Simulation summary

tetragonal barium dioxide, (001) surface, 13.5 Å thick film by PBEsol -> electron affinity χ 2.30 eV
GaAl<sub>2</sub>SbAs<sub>2</sub> (space group I-4m2, tetragonal), (100) surface, 6.3 Å thick film by PBE -> electron affinity χ 4.85 eV
NaLaOSe (space group R3m, rhombohedral), (11-20) surface, 12.0 Å thick film by r2SCAN -> electron affinity χ 2.03 eV
Cd2SnO4 (space group Pbam), (010) surface, 14.9 Å film by PBEsol -> electron affinity χ 5.41 eV
Sn<sub>2</sub>SSe (space group Pmn2<sub>1</sub>, orthorhombic), (100) surface, 4.1 Å thick film by PBE -> electron affinity χ 4.03 eV
GeSiN2O (space group P21), (001) surface, 4.8 Å film by PBEsol -> electron affinity χ 4.06 eV
GeSb<sub>2</sub>SeTe<sub>3</sub>, two-dimensional structure by PBEsol (remark: doubtful) -> electron affinity χ 5.00 eV
indium(III) nitride (InN), (10-10) surface, 12.4 Å thick film by rev-vdW-DF2 -> electron affinity χ 5.21 eV [measured: InN (P63mc): electron affinity 5.8 eV (approximate value)]